fluorinated TiO2(110) (rutile, rearranged, with terminal F and μ-F) + 5.2 adsorbed HF per nm², 1.15 nm² surface cell
functional: r2SCAN+rVV10
remark: a rebuilt layer, which a real surface needn't reach; from a provisional projection; sensitive to the slab's thickness
mean F-Ti ICOHP for added F bonded to 1 Ti: -6.01 eV
mean ICOBI per F–Ti bond, added F with 1 Ti neighbours: 0.90